{"formula": "rhombohedral Mg₂TeCl₂", "sg": "R3̄m", "xc": "HSE06+D3(BJ)", "theoretical widest gap in the density of states around EF [eV]": 2.003, "theoretical energy gap between occupied and unoccupied states [eV]": 2.003}
{"formula": "K8Na4P2BiSb", "sg": "Imm2", "xc": "PBEsol", "cell volume per atom [Å3/atom]": 34}
{"formula": "LiFeAl2O6", "sg": "C2/m", "case": "(010) surface, 16.8 Å film", "xc": "PBEsol", "remark": "not the ground state", "electron affinity χ [eV]": 5.7}
{"formula": "orthorhombic Hf₄Bi₅Sb₃", "sg": "Fmm2", "xc": "r2SCAN+SOC", "formation energy from the elements [eV atom⁻¹]": -0.2}
{"formula": "rhombohedral BiInMn₂O₆", "sg": "R3", "xc": "r2SCAN", "theoretical widest gap in the density of states around EF [eV]": 0.212, "theoretical energy gap between occupied and unoccupied states [eV]": 0.212}
{"formula": "monoclinic Hg₂InSe", "sg": "C2/m", "case": "(010) surface, 10.2 Å thick", "xc": "vdW-DF2", "remark": "doubtful: it includes the strain energy of another functional's geometry", "specific surface energy [J/m2]": 0.4}
{"formula": "stibnite antimony(III) sulfide", "case": "Au-on-Sb substitution (5-fold site), 1/16 substitution", "xc": "LDA", "remark": "doubtful: it includes the strain energy of another functional's geometry", "ΔE_sub [eV]": 1.8}
{"formula": "tetragonal ScZrSe", "sg": "P4/nmm", "xc": "PBEsol", "formation energy from the elements [eV atom⁻¹]": -1.1}